When SrYAgSSe₂ (#63) is calculated with PET-OMat-S+D3(BJ) (machine-learned potential), the lowest q = 0 optical phonon frequency ν_opt (minus sign if imaginary) is 53.60 cm-1. When Ag₂Cu₇ (#71) is calculated with EAM (force field), the lowest q = 0 optical phonon frequency ν_opt (minus sign if imaginary) is 55.35 cm-1. When PtZn₃ (#59) is calculated with MACE-MPA-0 (machine-learned potential), the lowest q = 0 optical phonon frequency ν_opt (minus sign if imaginary) is 64.56 cm-1. We ran EAM (force field) on TiTa₈ (#139) and found that its lowest q = 0 optical phonon frequency ν_opt (minus sign if imaginary) is 64.96 cm-1. When WRu₂Al (#225) is calculated with PET-MAD-S 1.6 (machine-learned potential), the lowest q = 0 optical phonon frequency ν_opt (minus sign if imaginary) is 133.9 cm-1. When Nb₃MoRu (#63) is calculated with PET-OMat-S (machine-learned potential), the lowest q = 0 optical phonon frequency ν_opt (minus sign if imaginary) is 109.2 cm-1. We ran EAM (force field) on MgZr₃Co₂ (#123) and found that its lowest q = 0 optical phonon frequency ν_opt (minus sign if imaginary) is 83.00 cm-1. When BPSe4 (I-4) is calculated with PBEsol, the lowest q = 0 optical phonon frequency ν_opt (minus sign if imaginary) is 71.17 cm-1.